DFT results

1. VGaO4 [#13], on the lattice of GaTaO4: HSE06 calculated minimum vertical band gap 2.720 eV, median ħω of optical transitions 5.709 eV
2. AuI [#63]: RS-DDH calculated minimum vertical band gap 3.440 eV
3. HgCN2 [#14]: DD-r2SCANH calculated minimum vertical band gap 3.811 eV, median ħω of optical transitions 8.502 eV
4. CaGe2O5 [P-1], at 12 GPa: GLLB-SC calculated minimum vertical band gap 5.995 eV
5. ordered Ba0.5Sr0.5O2 [#12]: sX-LDA calculated minimum vertical band gap 4.851 eV, median ħω of optical transitions 11.91 eV
6. C2H5O3Re [P21/c], at 6 GPa: rVV10 calculated minimum vertical band gap 3.106 eV
7. ZnHgSe2 [P-4m2]: r2SCAN50 calculated minimum vertical band gap 3.325 eV
8. SnTl2Cl6 [#225]: HSE06 calculated minimum vertical band gap 3.759 eV
9. Ba2GeF8 [#12]: HSE06 calculated minimum vertical band gap 7.449 eV
10. AsCl3 [#148], at 1.5 GPa: rev-vdW-DF2 calculated minimum vertical band gap 3.187 eV
11. C6H5NO2 [#2]: LDA calculated minimum vertical band gap 3.241 eV
12. Sn2GeZnSe4 [#6]: r2SCAN+rVV10 calculated minimum vertical band gap 0.472 eV